First-principles data

GeSi4 (R-3m), +3.6% shear strain between [11-20] and [1-100] / PET-OMat-S (machine-learned potential) / E(ε) − E(0) 5.250 meV/atom / tangential stress 2.200 GPa
ordered K0.5Li0.5Te (P63/mmc), under 2 GPa pressure / DFT-PBE / volume 32.3 Å3/atom
GeSe, sheet, on the lattice of GeS / DFT-PBE / electron effective mass m* 0.20 m_e
Lu2ScAlO6 (P4/mmm) / MACE-MPA-0 (machine-learned potential) / volume 11.2 Å3/atom
GeO2 (Pa-3) / HSE06@PBE / calculated direct band gap 2.142 eV; vs expt.: GeO2 (rutile, P42/mnm): band gap = 4.68 eV
BaCd2CTe (P3m1) / DFT-PBE / C44 26.67 GPa / Poisson's ratio (Hill) 0.291 / longitudinal wave speed cL in a polycrystal 3.432 km s⁻¹ / vt (polycrystal) 1.863 km s⁻¹ / θD from the mean sound velocity 207.5 K
Ga2AlAs3 (Imm2), +1% biaxial strain parallel to (001) / GFN1-xTB (tight binding) (remark: without LO-TO splitting) / highest phonon wavenumber at q = 0 (without LO–TO splitting) 318 cm^-1
ordered Sn0.25Si0.75O2 (Cmmm), ordered Cmm2 structure / mBJ / calculated band gap 4.85 eV
cubic K3Sb / DFT-PBEsol / calculated direct band gap 0.815 eV; vs expt.: band gap = 1.4 eV (cubic, p-type photocathode)
VAl5 (R-3c), -1% biaxial strain parallel to (0001) / DFT-PBE / density of states N(E) averaged over approximately EF ± 0.4 eV 0.396 states/eV per atom / E(ε) − E(0) 2.047 meV/atom / average of the two in-plane principal stresses (tension taken as positive) -2.219 GPa
In2Ga3SbAs4 (R3m) / DFT-PBE / formation energy from the elements -0.23 eV atom⁻¹
h-BN (P63/mmc), ε_[11-20] = -3%, uniaxial / DFT-r2SCAN / calculated band gap 4.21 eV; vs expt.: unstrained BN (hexagonal, P63/mmc): band gap = 6.0 eV (direct)
InGaAlSb3 (Imm2), +2% biaxial strain in the (100) plane / vdW-DF-cx (remark: without LO-TO splitting) / highest phonon wavenumber at q = 0 (without LO–TO splitting) 308 cm^-1
In3GaAlAs5 (Cm), at the lattice parameters of In3GaAlSb5 / DFT-PBE / calculated band gap 0.00 eV
CdSn3Te4 (Pm-3m) / DFT-r2SCAN (remark: doubtful: it includes the strain energy of another functional's geometry) / formation energy from the elements -0.30 eV atom⁻¹
La4MnFeO8 (Cmmm) / PBE+U / maximum spin magnetic moment on a single atom 4.470 μ_B
YScGaN3 (P3m1), -1.2% biaxial strain in the (0001) plane / GLLB-SC / calculated direct band gap 3.127 eV
Fe3SnSi (R3m), -1% biaxial strain in the (0001) plane / DFT-PBE / strain component in the direction normal to (0001) 0.491 %
lithium niobate-type TiFeO3, under 5 GPa pressure / revPBE / magnetic moment per atom 0.80 μB/atom
ZnSiCS (P3m1) / DFT-PBEsol / volume 13.8 Å3/atom
PCl3 (P63) / rev-vdW-DF2 (remark: doubtful) / electron effective mass m* 1.13 m_e
SrCaNb2O6 (P4/mmm) / DFT-PBEsol (remark: without LO-TO splitting) / highest phonon wavenumber at q = 0 (without LO–TO splitting) 684 cm^-1
Cd2HgZn3Se6 (P3m1) / MACE-MPA-0+D3(BJ) (machine-learned potential) / C44 11.71 GPa
ordered GaP0.8As0.2 (Imm2) / PET-OMat-S+D3(BJ) (machine-learned potential) / volume 20.7 Å3/atom
Ga2HfZrP4F2 (Imm2) / DFT-PBEsol / distance from F to its farthest first-shell neighbor 2.207 Å
WO2 (P63/mmc) / GW (G0W0@PBE) / calculated band gap 1.59 eV
SnZnO2 (P4mm) / PBE+D3(BJ) / volume 16.7 Å3/atom
ZrSi4C5 (R3m) / PW91 / electron effective mass m* 0.74 m_e
CaMg4Zr (P-6m2) / DFT-PBE / formation energy from the elements 0.07 eV atom⁻¹
HfTi2 (C2/m), ε_[001] = +2.4%, uniaxial / DFT-PBE / density of states N(E) averaged over approximately EF ± 0.2 eV 1.110 states/eV per atom / E(ε) − E(0) 3.830 meV/atom / uniaxial stress σ (positive in tension) 2.694 GPa
HfMnGa2 (Cmmm), at the lattice parameters of TiMnGa2 / DFT-PBEsol / density of states N(E) averaged over approximately EF ± 0.2 eV 0.555 states/eV per atom / spin polarization near EF -5.05 % / maximum spin magnetic moment on a single atom 2.202 μ_B
InSn (P63/mmc), -1% biaxial strain in the (11-20) plane / MACE-MPA-0 (machine-learned potential) / volume 29.6 Å3/atom